First-principles data

r2SCAN+D3(BJ) predicts that C₄H₄N₂O₃ in P1̄ has an electron effective mass of 2.40 m_e. HSE06 hybrid DFT predicts that ordered Cs₀.₅Na₀.₅Br in P4/nmm ((001) plane strained biaxially by +1.5%) has a strain normal to the (001) plane of -0.545 %. DFT-LDA gives HfCr₂N in Cm a spin polarisation near the Fermi level of 4.79 % and a largest spin moment on one atom of 1.887 μB. DFT (PBEsol) gives ZrTa₂C₃ in I4/mmm (+1.2% uniaxial strain parallel to [100]) a calculated band gap of 0.00 eV.